The reaction Si-O + HF → Si-F + H-O of one molecule with one Si-O bond in MgSiO$_3$ (amorphous) (3 typical bonds, averaged) was studied in r2SCAN on r2SCAN+rVV10 geometries (remark: barely checked against measurements; a learned potential made the glass; probably about 0.2 eV too low, to judge by coupled cluster on molecules; the search is unsure in glasses with a metal; many such bonds gave no path; at some sites the attacked bond doesn't fully break; at some sites a higher saddle may lie on the way), where its transition-state energy (relative to the free gas and the empty glass) equals 1.52 eV.
An O atom (of a hydroxyl; neighbours Zn at 1.99 Å (which has 4 O), In at 2.12 Å (4 O), In at 2.54 Å (5 O); H at 0.968 Å; 0.97 Å from the defect) at an O vacancy holding two H (charge +2; as one H on metal and a hydroxyl; the missing O was bonded to 1 In and 3 Zn; nearest metals Zn at 1.9 Å, In at 1.9 Å, Zn at 2.0 Å, Zn at 3.1 Å and Zn at 3.2 Å) in amorphous InGaZnO4 of low density (4.75 g/cm³) was studied in r2SCAN meta-GGA (remark: not checked against measurements; a learned potential made the glass; without the cell's charged background, about 0.2 eV higher per unit of positive charge; with the core hole its sign may differ), where its initial-state O 1s binding-energy shift (relative to its element's mean in the defect-free film) equals 1.50 eV and its initial-state O 1s binding-energy shift (relative to the same atom without the defect) equals 1.88 eV.
Co on Hf's site in monoclinic HfO2 (P21/c) (charge +1, spin 1, about C1 symmetry, nucleus: Hf with 7 O at 2.03 to 2.37 Å, 4.1 Å from the atom with the most spin) was studied in PBEsol on HSE06 geometries (remark: hardly checked against measurements for such a metal; a lower, rearranged state exists; the ground state is unsure; another electronic state than HSE06's; the isotropic part lacks core polarization), where its isotropic ¹⁷⁷Hf hyperfine coupling a equals -3.69 MHz and its axial ¹⁷⁷Hf hyperfine coupling b (A∥ = a + 2b) equals 0.19 MHz.
The reaction MoCp2H2 → MoH(C5H5)2* + H* (MoCp2H2 = bis(cyclopentadienyl)dihydridomolybdenum) on Co (0001), bare (0.84 nm² supercell, gas pressure 10 Pa) was studied in transition-state theory on rev-vdW-DF2//r2SCAN+rVV10 (remark: this method missed its lab check on sticking probabilities), where its log10 of the reverse rate constant in s⁻¹ (250 °C) equals 9.6 and its log10 of the reaction probability per collision (250 °C) equals 0.0.
The reaction O-H* + AlEt3 → O-AlEt2* + C2H6 (first ligand exchange) on α-cristobalite SiO2(101) with 4.9 single silanols per nm² (1.63 nm² cell) was studied in r2SCAN+rVV10, where its Bader charge of the reacting O atom at the transition state equals -1.56 e, its Bader charge of the reacting H atom at the transition state equals 0.53 e, its Bader charge of the reacting Al atom at the transition state equals 2.40 e and its Bader charge of the reacting C atom at the transition state equals -0.64 e.
inward diffusion of F at the Si-terminated tetragonal WSi2(112) surface (1.2 F atoms/nm², from its most stable site up to 2.15 Å deep to that 2.15 to 4.3 Å deep) was studied in rev-vdW-DF2 (remark: not checked against measurements), where its rate prefactor (300 °C) equals 4.8e+12 s⁻¹.
Within r2SCAN meta-GGA, an In atom (bonded to 5 O at 2.08 to 2.55 Å) in amorphous In-Ga oxide (In:Ga = 3:1) (defect-free, quenched sample 1) (remark: such values missed their lab check, which had only other elements; a learned potential made the glass) is found to have a quadrupole coupling C_Q of ¹¹⁵In of -286 MHz and a field-gradient asymmetry η of 0.56.
wurtzite AlN with In on 33.3% of the cation sites ((0001) film at -1% biaxial strain, one quasi-random Al32In16N48 cell) was studied in r2SCAN+rVV10, where its volume per cation site equals 23.45 Å³, its c/a ratio equals 1.638, its mean internal parameter u equals 0.3767 and its mean in-plane stress (positive if tensile) equals -4.1 GPa.
Oxygen-site bromine in HfZrO$_4$ (HZO) (Cmmm) (at the 4g position coordinated by 1 Hf and 2 Zr atoms, mean bond length 2.10 Å) was studied in HSE06 hybrid DFT (remark: a lower state may be missing; a charge may not be stable; this method missed its lab check on levels), where its emission width at 300 K (hole capture at charge 0) equals 0.58 eV.
the gas-phase dissociative electron attachment e⁻ + C2H3F → CHF=CH⁻ + H (parent molecule: fluoroethylene) was studied in r2SCAN-D4//ωB97X-D3(BJ) (remark: not checked against measurements), where its thermochemical threshold energy at 0 K equals 3.30 eV.
Within rev-vdW-DF2//r2SCAN+rVV10, the reaction C2F3O* → CF3* + CO* at a full inhibitor layer of CF3COOH (bound by CF3COOH → C2OF3* + O* + ½ H2; 3.4 per nm²) on W (110), bare (1.48 nm² surface unit cell) (remark: r2SCAN+rVV10 missed its lab check on layers' densities and losses) is found to have an activation barrier of 1.81 eV.
Within PBE0-D3(BJ)//ωB97X-D3(BJ), gaseous PdO (name: palladium monoxide) (remark: not checked against measurements) is found to have a vertical ionization energy of 8.89 eV, an adiabatic ionization energy of 8.85 eV, a vertical electron affinity of 1.54 eV, an adiabatic electron affinity of 1.55 eV and an anion vertical detachment energy of 1.54 eV.